Calculated properties

When trigonal Ga6P5As (space group P3m1) is calculated with PBE0, the calculated VBM–CBM gap is 2.74 eV. We ran PBE+D3 on hexagonal Ag4CTe6O (space group P-62m) (on the lattice of Li4CTe6O) and found that its density of states within about 0.4 eV of the Fermi energy is 0.451 states/eV per atom.